DFT results

## gas-phase formation of AlBrF2 and HF from AlF3 and HBr by protonolysis
ωB97X-D3(BJ) results
internuclear separation of the reacting Al–F bond in the first reactant: 1.64 Å
Mayer's bond order for the reacting aluminum-fluorine bond in the first-listed reactant: 1.15
Al partial charge in the first reactant (Hirshfeld scheme): 0.86 e
second reactant's reacting H–Br bond length: 1.42 Å
Mayer bond order of the reacting H-Br bond in the second reactant: 0.99

## reactant complex (RC) for the ligand-exchange reaction AlH2F + BH3 → AlH3 + BH2F in the gas phase, singlet spin state
ωB97X-D3(BJ) results
r_Al–F (bond cleaved in the reaction): 1.65 Å
Al-F Mayer bond order (bond broken by the reaction): 1.11
r_B–H (bond cleaved in the reaction): 1.28 Å
B-H Mayer bond order (bond broken by the reaction): 0.53
d(Al–H) for the bond formed by the reaction: 1.75 Å
Mayer bond order (MBO) of the Al–H bond created during the reaction: 0.42

## vapour-phase ligand metathesis Al(CH3)F2 + Al(CH3)3 → 2 Al(CH3)2F
ωB97X-D3(BJ) results
internuclear separation of the reacting Al–F bond in the first reactant: 1.65 Å
Mayer's bond order for the reacting aluminum-fluorine bond in the first-listed reactant: 1.10
Al partial charge in the first reactant (Hirshfeld scheme): 0.73 e
second reactant's reacting Al–C bond length: 1.96 Å
Mayer bond order of the reacting Al-C bond in the second reactant: 1.05
Hirshfeld charge on Al in the second reactant: 0.59 e